r2SCAN+U predicts that triclinic Sr7GdMn8Se8O48 [P1] has a G of 59 GPa and a Young's modulus of 153 GPa.
r2SCAN predicts that Mg2Pd2Ag [P4/mbm] has a mass density of 7.30 g cm⁻³, an atomization energy per atom of 3.36 eV per atom and a N(EF) of 0.268 per eV per atom.